When SnPbAl₂Rb₂ in P4mm is calculated with DFT-PBEsol (remark: doubtful), the reflectance (589 nm) is 55.05 % and the absorption index k at 589 nm is 3.268.